First-principles data

formula  symmetry  case  theory  remark  result
GeMoSe3Te  Pm  -  rev-vdW-DF2  -  heat of formation -0.15 eV atom⁻¹
CuBiO2 (copper bismuth oxide)  P2_1/m  -  r2SCAN+D3(BJ)  -  volume 15.7 Å3/atom
WCo5  Cmmm  -  v2-sregTM  -  net magnetic moment μ 0.81 Bohr magnetons per atom
Cu6Sn2BiSb (copper tin bismuth antimonide)  P-6m2  -  OFR2  -  volume 17.9 Å3/atom
Zn3ScInSe6 (zinc scandium indium selenide)  R3  -  DFT-PBEsol  -  volume 24.9 Å3/atom
SnGePb6  Pmm2  at 0.5 GPa  DFT (LDA)  -  density of states N(E) averaged over approximately E_F ± 0.2 eV 0.272 states/eV per atom
Na2YBiO4 (sodium yttrium bismuth oxide)  P2/m  -  DD-PBE0  -  computed smallest valence-to-conduction band gap at the same k-point 3.920 eV
AlB3P3As  Cm  -  HLE17  -  harmonic average of the effective mass of holes over crystal directions 0.385 mₑ
Y2Cu3Al intermetallic  R-3m  -  DFT-PBEsol  -  density of states N(E) averaged over approximately E_F ± 0.4 eV 0.626 states/eV per atom
ScNa2SbS4  P2/m  -  rMS-RPBEl  -  computed VBM–CBM gap 1.75 eV
Ce2AsCl2I  P4mm  +3% axial strain in the [001] direction  DFT-PBEsol  -  mean transverse normal strain -0.801 %
Mg3Cd4S2Se5  R3m  under biaxial strain of -1.2% in the (11-20) plane  DFT-HSE06  -  unit-cell edge length c 66.34 Å; crystallographic density D_x 5.607 g/cc; average nearest-neighbor distance 2.710 Å; minimum first-shell distance around S 2.623 Å; longest S bond length in the first coordination shell 2.755 Å; ε_zz (z normal to the (11-20) plane) 0.944 %
SrReF6 (strontium rhenium fluoride)  R-3m  using the BaReF6 cell parameters  DFT-HSE06  -  computed VBM–CBM gap 4.12 eV
C6H4BCl3N2S  C2/m  -  r2SCAN+D3(BJ)+SOC  doubtful  harmonic average of the effective mass of holes over crystal directions 2.478 mₑ
GaInCo2Ir2Hf2  P-4m2  -  DFT-r2SCAN  -  heat of formation -0.49 eV atom⁻¹
Ga3In3AsP5  Pm  -  DFT-PBEsol  -  harmonic average of the effective mass of holes over crystal directions 0.194 mₑ
YAg5 intermetallic  C2/m  using the ScAg5 cell parameters  HISS+SOC  -  density of states N(E) averaged over approximately E_F ± 0.2 eV 0.353 states/eV per atom
Zn2Na2SbAs  P-4m2  -  MS1  -  volume 22.4 Å3/atom
In3AlRh2Cu2Fe4Hf4  Fmm2  under biaxial strain of -1% in the (001) plane  CHGNet 0.3.0 (machine-learned potential)  -  E_strained − E_unstrained 1.014 meV atom⁻¹; ⟨σ_∥⟩ (tension positive) -1.053 GPa
VCo3 intermetallic  Pm-3m  under biaxial strain of +2% in the (111) plane  PET-MAD-S 1.6 (machine-learned potential)  -  E_strained − E_unstrained 13.50 meV atom⁻¹; ⟨σ_∥⟩ (tension positive) 9.869 GPa
PdNi intermetallic  Cmcm  alternating spin-up and spin-down (001) planes  mBEEF  doubtful: it includes the strain energy of another functional's geometry  E − E(FM start) -104.5 meV per Ni atom
Hf2ZrVN4 (hafnium zirconium vanadium nitride)  Pmmm  under an applied pressure of 12 GPa  DFT-r2SCAN  -  volume 10.8 Å3/atom
InAsS2  R-3m  -  MACE-MPA-0 (machine-learned potential)  -  Hill shear modulus 20.98 GPa; isotropic Young's modulus in the Voigt–Reuss–Hill (VRH) scheme 56.82 GPa; elastic tensor component C11 81.43 GPa; elastic tensor component C12 43.25 GPa; elastic tensor component C13 32.43 GPa; elastic tensor component C33 259.7 GPa
HfMnRhCo intermetallic  F-43m  -  OFR2  -  volume 14.4 Å3/atom
Pd7Li3 intermetallic  C2/m  -  OFR2  -  density of states N(E) averaged over approximately E_F ± 0.2 eV 0.768 states/eV per atom
Mo4N3  I4/mmm  on the lattice of Ti4N3  N12  -  computed VBM–CBM gap 0.00 eV
BiAlB2O6  C2  -  DFT (LDA)  -  computed smallest valence-to-conduction band gap at the same k-point 4.209 eV
Sr3GeO  Pnma  -2.4% axial strain in the [010] direction  GW (G₀W₀@r2SCAN)  doubtful: the k-mesh, or the interpolation on it, may be too coarse  computed VBM–CBM gap 0.87 eV
C14H8N2  P2_1  -  r2SCAN+D3(BJ)  doubtful: two programs disagree under rVV10  harmonic average of the effective mass of holes over crystal directions 2.945 mₑ
MnFe2Sn3  Cmmm  -  DFT-r2SCAN  -  heat of formation 0.01 eV atom⁻¹
Pb3CdS3Se  R3m  -  DFT-HSE06  -  computed smallest valence-to-conduction band gap at the same k-point 1.136 eV
C10H4F2O2S  Pnma  -  DFT-PBEsol  -  computed VBM–CBM gap 3.37 eV